Computed values

r²SCAN gives a (0001) slab of GaRh₂Sc₄ (R-3m, No. 166) (d_slab = 14.5 Å) an E_vac − E_F of 2.77 eV.

GGA-PBEsol predicts that a (001) thin film of TcSr₂O₄ (about 13 Å thick, with lead in place of the outermost strontium) has an E_vac − E_F of 2.71 eV.

r2SCAN+rVV10 gives the (100) surface of marcasite-type NiSe2 (Pnnm) (12.1 Å film) an E_vac − E_F of 5.14 eV.

GGA-PBEsol gives a (110) slab of VNb₅ (C2/m, No. 12) (d_slab = 12.2 Å) an E_vac − E_F of 3.71 eV.

GGA-PBEsol gives a (11-20) slab of Zr₃O (P6₃22, No. 182) (d_slab = 14.0 Å) an E_vac − E_F of 3.38 eV.

HSE predicts that a (100) slab of AgMgBa (I4/mmm, No. 139) (d_slab = 11.8 Å) has an E_vac − E_F of 2.85 eV.

r²SCAN gives a (10-10) thin film of Sn₂Al₃RhSc₃ (thickness ≈ 12 Å, indices referred to the ordered cell, Lu substituted for the outermost Sc) an E_vac − E_F of 3.53 eV.

HSE predicts that a (110) slab of Rh₄CrTi₅ (P4/mmm, No. 123) (d_slab = 4.2 Å) has an E_vac − E_F of 4.11 eV.

optB86b-vdW+SOC predicts that a (11-20) slab of Al₂CeGe₂ (P-3m1, No. 164) (d_slab = 6.4 Å) has an E_vac − E_F of 3.82 eV.

vdW-DF2 gives a (001) slab of Pt₈Cr₂V (Immm, No. 71) (d_slab = 5.8 Å) an E_vac − E_F of 5.31 eV.

DFT-LDA predicts that a (311) thin film of ytterbium trialuminide (approximately 8 Å thick) has an E_vac − E_F of 3.70 eV.

r²SCAN gives a Cd_Al center in a sheet of Al₂MgSe₄ (1-in-8 replacement) (remark: doubtful) an E_vac − E_F of 6.20 eV.

HSE12 gives the (001) surface of NiCu2Sn4 (C2/m) (10.3 Å film) (remark: doubtful) an E_vac − E_F of 4.37 eV.

BEEF-vdW gives a (100) slab of IrTi₄Zr (C2/m, No. 12) (d_slab = 16.1 Å) an E_vac − E_F of 3.64 eV.

DFT-LDA predicts that a (010) film of Cr2B (about 7 Å thick, with Mo for the outermost Cr) (remark: doubtful) has an E_vac − E_F of 4.00 eV.

HSE predicts that a (0001) thin film of CuPd₃ (approximately 9 Å thick) has an E_vac − E_F of 5.09 eV.

r2SCAN+rVV10 gives the (11-20) surface of TaCrGaC (P-3m1) (7.5 Å film) (remark: doubtful) an E_vac − E_F of 4.04 eV.

HSEsol gives the (100) surface of AuSn5P4 (I4/mmm) (7.8 Å film) an E_vac − E_F of 4.75 eV.

r²SCAN predicts that the (110) surface of Nb4VIr5 (P4/mmm) (6.0 Å film) has an E_vac − E_F of 4.54 eV.

r²SCAN gives a (100) film of TaWMo (about 13 Å thick, with Nb for the outermost Mo) an E_vac − E_F of 4.11 eV.

MVS gives a (110) slab of NiMg₅ (P4/mmm, No. 123) (d_slab = 8.8 Å) an E_vac − E_F of 3.70 eV.

r²SCAN gives a (10-10) thin film of Al₃Ni₂CoZr₃ (film thickness ~12 Å, plane indexed on the ordered lattice) an E_vac − E_F of 3.74 eV.

GGA-PBEsol gives a (10-10) thin film of Sn₂In₃PtY₃ (thickness ≈ 13 Å, indices referred to the ordered cell, Pb substituted for the outermost Sn) an E_vac − E_F of 3.47 eV.

MVS predicts that a (111) thin film of GaMg₃ (approximately 12 Å thick) (remark: doubtful: the run may have ended in a false, metastable or unconverged electronic or spin state) has an E_vac − E_F of 3.81 eV.